Si₁₆C₁₅N (Pm)
functional: DFT (r2SCAN)
electron effective mass in the lightest direction: 0.27 m_0
electron effective mass in the heaviest direction: 2.48 m_0
energy of the next band above the CBM at the same k-point, relative to the CBM: 0.05 eV
minimum energy separation to the next conduction band for states near the CBM: 0.01 eV
magnitude of the exchange splitting of the conduction band edge: 0.00 eV
hole effective mass in the lightest direction: 0.37 m_0

Cs3RbTlAl3S8 (C2)
functional: DFT (r2SCAN)
electron effective mass in the lightest direction: 0.76 m_0
electron effective mass in the heaviest direction: 2.75 m_0
energy of the next band above the CBM at the same k-point, relative to the CBM: 1.88 eV
minimum energy separation to the next conduction band for states near the CBM: 1.86 eV
magnitude of the exchange splitting of the conduction band edge: 0.00 eV
hole effective mass in the lightest direction: 2.48 m_0

Ag₂₀Bi₃RuF₃₂ (I4̄)
functional: DFT (r2SCAN)
remark: or more
electron effective mass in the lightest direction: 50.00 m_0
electron effective mass in the heaviest direction: 50 m_0
m_h* along the heaviest direction: 50 m_0

SrMgSbCl (R3̄m)
functional: r²SCAN+rVV10
electron effective mass in the lightest direction: 0.27 m_0
electron effective mass in the heaviest direction: 0.82 m_0
energy of the next band above the CBM at the same k-point, relative to the CBM: 1.05 eV
minimum energy separation to the next conduction band for states near the CBM: 0.69 eV
magnitude of the exchange splitting of the conduction band edge: 0.00 eV
hole effective mass in the lightest direction: 0.68 m_0